DFT results

formula & theory & remark & E$_{seg}$ relative to the same defect in bulk RuAl (negative = bound) [eV] \\
\hline
diffusion of the pair of substitutional Zn and a vacancy on Ru sites along the Σ5 (310)[001] symmetric tilt grain boundary in CsCl-type RuAl & RPBE & not checked against measurements & -1.41 \\